Computed values

We ran RPBE on rescaled r2SCAN geometries on one bromine atom captured by a single vacancy in cubic tantalum (Ta) (Im-3m, cubic) (Br coordinated by 11 Ta) (remark: not checked against measurements) and found that its binding energy of interstitial bromine to the vacancy excluding ZPE (positive for attraction) is 4.74 eV and its trapping energy of interstitial bromine at the vacancy (positive if trapping is favourable, including r2SCAN zero-point energy) is 4.77 eV.

We ran TASK on r2SCAN geometries on heavily magnesium-doped SiGe (F-43m, 1.5×10²¹ dopant atoms/cm³ on 6.25% of the germanium sites) (long-range-ordered alloy, regularly spaced neutral dopants, constrained to the pristine r2SCAN cell, no SO coupling) (remark: not checked against measurements) and found that its E_v(doped) − E_v(undoped) for the lowest sublevel of the split edge is -0.828 eV, its spectral weight in the lowest-energy level arising from valence band edge splitting is 22 %, its dopant-induced energy shift of the second-lowest-lying state split from the valence-band edge is 0.477 eV and its Bloch spectral weight of the second level of the split VBM in order of increasing energy is 75 %.

When the recoil ejection of GeH from the surface of Si0.5Ge0.5(100), with OH on each dimer's Si and H on its Ge, on alternate sides of the row (kick along the outward normal to the group GeH as a whole, which has 2 Ge-Ge and 1 Ge-Si bonds to the surface and whose Ge lies 2.09 Å below the highest atom, 1.22 nm² cell at 0 K) is calculated with r2SCAN+rVV10 on r2SCAN geometries (remark: not checked against measurements), the E_removal (neutral GeH to infinite separation, unrelaxed) is 6.05 eV.

We ran r2SCAN with semicore states on the 84 O atoms in amorphous In-Zn oxide (In:Zn = 1:2) (defect-free, quenched sample 3) (remark: such values missed their lab check; a learned potential made the glass) and found that its mean absolute ¹⁷O quadrupolar coupling constant C_Q over all sites is 2.21 MHz, its magnitude of the ¹⁷O quadrupole coupling constant C_Q averaged over the 3 atoms with 3 metal nearest neighbors is 3.97 MHz, its magnitude of the ¹⁷O quadrupole coupling constant C_Q averaged over the 76 atoms with 4 metal nearest neighbors is 2.13 MHz and its magnitude of the ¹⁷O quadrupole coupling constant C_Q averaged over the 5 atoms with 5 metal nearest neighbors is 2.28 MHz.

We ran HISS on the N interstitial (Nᵢ) in alpha-alumina (R-3c, rhombohedral) (spin magnetic moments of 1 and 2 μB in charge states +2 and +1, respectively) (remark: the same atoms are lower as another defect) and found that its mass-weighted lattice relaxation ΔQ between the +2 and +1 charge states is 3.82 amu^½ Å and its largest shift in atomic position between the relaxed +2 and +1 charge states is 0.62 angstrom.

We ran rev-vdW-DF2 on SiH3SiHSiH3 adsorbed on Si-terminated MnP-type RhSi(011) (axes b < a < c) precovered with 4.4 PF3 per nm² (A = 1.58 nm²) (remark: an adsorbed state may be short-lived) and found that its shortest bond from adsorbate Si to surface Si is 2.41 angstrom, its longest intra-adsorbate Si-H bond length is 1.55 angstrom and its r_max(Si–Si), adsorbate-internal bonds is 2.37 angstrom.

We ran r2SCAN meta-GGA on an In atom (bonded to 6 O; to 4 O without the defect; 2.80 Å from the defect) at interstitial H (charge +1; as a hydroxyl; nearest metals In at 2.6 Å, In at 2.8 Å, In at 2.8 Å, Ga at 3.3 Å and In at 3.6 Å) in amorphous ternary oxide containing indium and gallium in a mole ratio of 2 to 1 (remark: such values missed their lab check, which had only other elements; a learned potential made the glass) and found that its quadrupole coupling constant C_Q of ¹¹⁵In is -191 MHz and its electric field gradient asymmetry parameter is 0.73.

When the band of the Si-O stretch of OH bonded to Si (mixed with the motion of the slab's own bonds; one mode per cell) at the reacting site after the step O-H* + O-Hf(NEtMe)3* → (O)2Hf(NEtMe)2* + HNEtMe (earlier: Hf(NEtMe)4 binds at O-H and loses NEtMe as HNEtMe) on amorphous SiO₂ with 4.1 OH/nm² (simulation cell of 1.5 nm²) is calculated with DFT (PBEsol) (remark: one small patch, and a learned potential made the glass; the product may have lower forms), the average length of the bonds undergoing the stretching vibration is 1.641 angstrom.

We ran RPBE on N diffusion along the coincidence interface of Ru(0001) with β-Si3N4(0001) (matched at 25:3 surface cells, rotated by 30°, Si3N4 strained by 2.6% and 2.6%) (remark: the same calculation in r2SCAN missed its lab check; an idealized interface) and found that its substitutional N energy relative to the most stable N site there is 1.34 eV and its excess energy of N on an interstitial site over the most favorable N configuration there is 0.00 eV.

When lone Ca adatom on a suspended 1H-MoS₂ sheet, one layer thick, with a 21.8° tilt boundary of pentagons and heptagons with Mo-Mo bonds (landing site, 120 atoms in the sheet supercell) is calculated with r2SCAN+rVV10 (remark: the cell has a second, opposite boundary), the E_HOMO − E_vac (atom side) is -5.01 eV and the E_LUMO vs. vacuum level on the side with the atom is -4.76 eV.

When O-precovered Rh(111) (5.1 O per nm²) with adsorbed RhCl(PF₃)₂ (A = 1.57 nm²) is calculated with rev-vdW-DF2, the net QTAIM charge on the adsorbate is -0.06 e, the work-function difference between the surface with and without the adsorbate is -0.12 eV and the wavenumber of the stiffest harmonic adsorbate mode is 863 cm⁻¹.

When solid V(C10H21O)3O (C10H21O has SMILES CC(C)(C)C(C)([O-])C(C)(C)C) (molecular crystal, space group C2/c, 4 formula units per primitive cell, an ordered model of a disordered crystal) is calculated with rev-vdW-DF2 (remark: this method missed its lab check on differences between like compounds; this functional's sublimation energies depend on the pseudopotentials), the static sublimation energy without vibrational contributions is 161.4 kJ/mol, the latent heat of sublimation at 298 K, estimated by subtracting 2RT from the static energy is 156.5 kJ/mol, the static sublimation energy without molecular relaxation is 167.8 kJ/mol and the energy change on relaxing an isolated molecule from its crystal geometry is -6.4 kJ/mol.

We ran HSE06 ΔSCF on r2SCAN+rVV10 geometries on a C atom (in C5HF6O2; bonded to O and 2 C; one of 2 alike) of reacted hexafluoroacetylacetone (enol) (split into C5HF6O2 (on Hf) and H (on O)) on hydroxylated monoclinic HfO₂(001) surface (7.6 bridging OH/nm²) (at a coverage of 0.95/nm²) (remark: its lab check passed, but had no case like this; other products may be lower; less sure, as electrons probably drifted into a level that the hole pulls down) and found that its E_B(C 1s) (adsorbate-free surface E_vac = 0, calibrated to one experimental line) is 292.83 eV.

When thermal-mode ALD of CoSi₂, step 1 Co(CO)₃(NO), step 2 SiH₄, step 3 H₂, on the Si-terminated CoSi₂(111) growth surface (doses: 10 Pa for 2 s then 100 Pa for 10 s then 100 Pa for 10 s, with 5 s purges) is calculated with a mean-field microkinetic model on r2SCAN+rVV10//rev-vdW-DF2 (worse than guessing on published processes) (remark: this model missed its lab check; the model has no sink for the precursor's carbon, so any that stays limits growth; saturation is unsure, as dense layers rebuild the surface; no growth of CoSi2, with solid Si3N4 favoured; that may be false, as this functional puts deposition too far uphill; not yet steady), the net growth per cycle of cobalt at a deposition temperature of 300 °C is 0.071 atoms/nm² and the net growth per cycle of silicon at a deposition temperature of 300 °C is 0.14 atoms/nm².

When a Si vacancy near the interface of HfSiO4 on Si(001) (1.8 Å into the Si from interface 1, the upper (001) face of Si against HfSiO4, at a site bonded to 4 Si, Fermi level at the VBM of Si, against Si) is calculated with HISS (remark: one site in one model; a nearby site is lower; a lower state of another sort isn't counted; the defect moves or rebonds away from this site; not checked against measurements), the E^f (q = +2) is 2.17 eV.

We ran rev-vdW-DF2 on an ordered monolayer of the alkyne C6H10 (R-C≡CH → RCC* + ½ H2, R = butyl) on clean Pt(111) (coverage 3.75 molecules nm⁻², 1 per surface cell) (remark: not checked against measurements) and found that its monolayer formation energy per molecule from the uncoated substrate and the vapor (negative values favorable) is -1.54 eV, its monolayer formation energy per unit area from the uncoated surface and the gas (negative if favourable) is -5.8 eV/nm² and its work function of the bare surface is 5.99 eV.

When MeOH adsorbed on diamond(111), with one H on each top C atom (coverage 1.14 per nm², intact) is calculated with r2SCAN+rVV10 (remark: not checked against measurements), the adsorption energy (negative if bound) is -0.20 eV.

We ran PBEsol at r2SCAN's lattice on the Si-Si pair (SiAl–SiAl) in wurtzite aluminum nitride (charge 0, C1 but nearly Cs symmetry, local vibrational mode: the highest of 2, mainly a stretch of N-Si) (remark: may lie within the host's longitudinal optical band) and found that its harm. freq. is 893 cm⁻¹.

We ran HSE06 on r2SCAN geometries on an O atom (bonded to 3 In and 1 Zn; 3.96 Å from the defect) at interstitial H (charge -1; as a hydroxyl; nearest metals Ga at 2.3 Å, Zn at 2.6 Å, In at 2.7 Å, Ga at 2.7 Å and Ga at 3.0 Å) in amorphous multicomponent oxide with In, Ga and Zn cations in a mole ratio of 3:2:1 (remark: such values missed their lab check; a learned potential made the glass; it may ionize in a larger cell; metals trap two of the electrons, and in HSE06 such forms are almost never as stable as charge +1; the sign means little, as η is near 1) and found that its ¹⁷O quadrupole coupling constant (C_Q) is 2.51 MHz.

We ran TASK on r2SCAN geometries on 4H-SiC (P63mc) doped with 3.8×10²⁰ cm⁻³ Bi (0.781% of the C sublattice) (periodically repeated neutral dopants, h site coordinated by 4 Si, r2SCAN lattice constants of the pristine host, site symmetry 3m, no SOC) (remark: not checked against measurements; another form is close in energy, and other methods may prefer it; its carriers are neither clearly free nor bound) and found that its computed mean energy of the second-lowest majority-spin impurity band in the gap above the valence band edge is 0.53 eV, its computed E_min − E_VBM of the second-lowest majority-spin impurity band in the gap is 0.36 eV, its computed top of the second-lowest in-gap impurity band (majority spin) vs. VBM is 0.65 eV, its band filling of the second-lowest majority-channel impurity band inside the gap is 100 %, its percentage of the second-lowest majority-spin gap impurity band residing on the Bi atom is 27 % and its fraction of the second-lowest majority-spin in-gap impurity band localized on the neighbors of Bi is 12 %.

When (CH₃)₂NNH₂(a) → N(CH₃)₂(a) + NH₂(a) on iodine-precovered molybdenum (110) at 5.3 I nm⁻² (A = 1.12 nm²) is calculated with harmonic transition-state theory on r2SCAN+rVV10//rev-vdW-DF2 (remark: the same calculation in rev-vdW-DF2 missed its lab check on clean surfaces' barriers; the barrier may be too high, as the path starts above the reactants' lowest state; the layer rearranges into a higher form than its reference, and a lower one may exist; any barrier to entering the layer is left out; may be too fast, as any rise to the separated fragments isn't counted), the decadic logarithm of the reactive sticking coefficient at 300 °C in the absence of blocking by the layer is -3.3.

When an O atom (bonded to 2 In and 1 Ga; 2.80 Å from the defect) at an O vacancy with one H 4.1 Å away (charge -1; as H on metal; the missing O was bonded to 2 Ga and 1 Zn; the metals nearest to the vacant site are In at 2.0 Å, In at 2.1 Å, In at 2.4 Å, Ga at 2.8 Å and Ga at 3.5 Å) in amorphous form of InGaZnO₄ is calculated with r2SCAN meta-GGA (remark: such values missed their lab check; a learned potential made the glass; it may ionize in a larger cell; metals trap two of the electrons, and in HSE06 such forms are almost never as stable as charge +1), the ¹⁷O quadrupole coupling constant (C_Q) is 5.73 MHz and the electric field gradient asymmetry parameter is 0.50.

We ran r2SCAN meta-GGA on a Zn atom (neighbours O at 1.89 and 1.90 Å; nearest metal Zn at 2.63 Å; 1.75 Å from the defect) with the most spin in its sphere at an O vacancy with one H 4.0 Å away (charge 0; as H on metal; the missing O was bonded to 1 Ga and 3 Zn; the metals nearest to the vacant site are Zn at 1.6 Å, Zn at 1.7 Å, Zn at 1.8 Å, Zn at 3.5 Å and Zn at 3.5 Å) in amorphous multicomponent oxide with In, Ga and Zn cations in a mole ratio of 1:3:6 (remark: not checked against measurements; a learned potential made the glass; the isotropic part lacks core polarization; this form is never the stable one in HSE06) and found that its ⁶⁷Zn Fermi contact coupling constant is 451 MHz, its smallest-magnitude ⁶⁷Zn A-tensor principal component is 439 MHz, its intermediate-magnitude principal component of the zinc-67 hyperfine interaction is 443 MHz and its ⁶⁷Zn hyperfine principal value (largest in magnitude) is 471 MHz.

We ran DD-PBE0 on HSE06 geometries on La on Hf's site next to interstitial H in HfZrO4 (Pc) (polar orthorhombic phase, Hf and Zr in alternate (001) planes, charge -1, spin 1/2, about C1 symmetry, nucleus: O with 2 Zr at 2.11 to 2.30 Å and 2 Hf at 2.13 to 2.20 Å, 2.3 Å from the atom with the most spin) (remark: this charge is never the stable one) and found that its isotropic ¹⁷O HFCC is -6.93 MHz, its uniaxial hyperfine constant b of the oxygen-17 nucleus (A∥ = a + 2b) is -3.18 MHz, its ¹⁷O quadrupole coupling constant is -1.12 MHz and its spin density integrated over the atom's Voronoi cell is 0.031 electrons.